First-principles data

We ran DFT (PBEsol) on neutral Au on the Zn site in TiAuZn2 (Fm-3m, #225) (32-site supercell, all Δμ = 0 relative to the elemental phases) and found that its E_form is -0.3 eV.
We ran r2SCAN+D3(BJ) on a neutral Hf vacancy in HfZr2N (Cmc21) (32-atom cell, from the pure elements) (remark: doubtful: it includes the strain energy of another functional's geometry) and found that its E_form is 4.3 eV.
When neutral As on the Al site (next to 2 As and 2 P) in InAl3P2As2 (P-4m2, #115) (32-site supercell, all Δμ = 0 relative to the elemental phases) is calculated with r2SCAN+rVV10, the E_form is 2.8 eV.
When a neutral Sc vacancy defect in YScAgCu (P4mm, #99) (32-site supercell, all Δμ = 0 relative to the elemental phases) is calculated with PET-MAD-S 1.6 (machine-learned potential), the E_form is 1.2 eV.
When the neutral Si self-interstitial in Sn8GeSi7 (P-4, #81) (32-site supercell, all Δμ = 0 relative to the elemental phases) is calculated with DFT (r2SCAN), the E_form is 3.1 eV.
We ran DFT-LDA on a neutral Cu vacancy defect (site 1 of 4) in Au5Cu7 (C2/m, #12) (Cu-rich limit, 36-atom supercell) (remark: doubtful: it includes the strain energy of another functional's geometry) and found that its E_form is 1.3 eV.
When a neutral Se vacancy (site 2 of 2) in LiAlSe2 (Pna21) (32-atom cell, from the pure elements) is calculated with hybrid DFT (HSE06), the E_form is 3.6 eV.
When a neutral Al-on-Sn antisite (site 3 of 4) in ZrMn6AlSn5 (P-6m2) (39-atom cell, from the pure elements) is calculated with WC (remark: doubtful: it includes the strain energy of another functional's geometry), the E_form is -0.3 eV.
We ran r2SCAN+rVV10 on a neutral Bi vacancy (4-fold site) in HfZr2Ni4Bi4 (Fmm2) (33-atom cell, from the pure elements) and found that its E_form is 4.6 eV.
When neutral Co on the Ni site in Co5Ni2Al7 (C2/m, #12) (28-site supercell, all Δμ = 0 relative to the elemental phases) is calculated with SevenNet-l3i5 (machine-learned potential), the E_form is 0.0 eV.
We ran DFT-LDA on a neutral Sn vacancy defect in AgCuNiSn (P21/m, #11) (32-site supercell, all Δμ = 0 relative to the elemental phases) (remark: doubtful: it includes the strain energy of another functional's geometry) and found that its E_form is 1.5 eV.
When a neutral Sn-on-S antisite in SnGeSSe3 (C2/m) (24-atom cell, from the pure elements) is calculated with rVV10 (remark: doubtful: it relaxed to a cell whose proportions differ from the given one's by over 8%), the E_form is 0.0 eV.
When a neutral F vacancy (1-fold site) in TlAlF4 (C2/c) (24-atom cell, from the pure elements) is calculated with DFT-LDA (remark: doubtful: it includes the strain energy of another functional's geometry), the E_form is 5.8 eV.
We ran DFT (r2SCAN) on a neutral Ta vacancy in Ta2MnCo (P4/mmm) (32-atom cell, from the pure elements) and found that its E_form is 3.6 eV.
We ran MS-B86bl on neutral Te on the Pb site in Pb2CdSeTe2 (P-3m1, #164) (24-site supercell, all Δμ = 0 relative to the elemental phases) (remark: doubtful: it includes the strain energy of another functional's geometry) and found that its E_form is 1.3 eV.
When a neutral Mo vacancy defect in V3Mo (Fm-3m, #225) (V-rich limit, 32-atom supercell) is calculated with PET-OMAD-S (machine-learned potential), the E_form is 3.0 eV.
When a neutral H vacancy defect in gunningite (H2ZnSO5) (36-site supercell, all Δμ = 0 relative to the elemental phases) is calculated with DFT (r2SCAN), the E_form is 3.2 eV.
We ran PET-OMat-S (machine-learned potential) on a neutral W vacancy defect (next to 2 Ge and 8 Si) in W2GeSi3 (P21/m, #11) (24-site supercell, all Δμ = 0 relative to the elemental phases) and found that its E_form is 3.1 eV.
When neutral Ni on the Pt site in CoPtNi2 (P4/mmm, #123) (32-site supercell, all Δμ = 0 relative to the elemental phases) is calculated with DFT (PBEsol), the E_form is 0.4 eV.
We ran SevenNet-l3i5+D3(BJ) (machine-learned potential) on a neutral Br vacancy in HfBr2I2 (P2/c) (30-atom cell, from the pure elements) and found that its E_form is 2.2 eV.
We ran hybrid DFT (HSE06) on a neutral As vacancy defect in YScAsSe (R3m, #160) (28-site supercell, all Δμ = 0 relative to the elemental phases) (remark: doubtful: it includes the strain energy of another functional's geometry) and found that its E_form is 4.1 eV.
We ran MACE-MPA-0 (machine-learned potential) on neutral Mg on the Zn site (site 2 of 7) in MgZn7S7Te (P1, #1) (32-site supercell, all Δμ = 0 relative to the elemental phases) and found that its E_form is -1.1 eV.
When neutral Te on the Pb site (site 2 of 4) in Pb7SeTe6 (I4/mmm, #139) (28-site supercell, all Δμ = 0 relative to the elemental phases) is calculated with SevenNet-0 (machine-learned potential), the E_form is 1.1 eV.
When a neutral Ge vacancy defect (site 3 of 3) in ScGe3 (Cmcm, #63) (Sc-rich limit, 32-atom supercell) is calculated with DFT-LDA (remark: doubtful: it includes the strain energy of another functional's geometry), the E_form is 0.9 eV.